compound; system; method; mean coordination bond length ⟨Ce–NH3⟩ [Å]; Ce–water bond distance (avg.) [Å]; H-bond count with outer waters (solute as donor); H-bond count with outer waters (solute as acceptor)
aqueous [Ce(NH3)(H2O)8]4+ complex; tricapped trigonal prismatic, singlet; B3LYP-D4/C-PCM with 12 explicit outer waters; 2.519; 2.462; 16; 1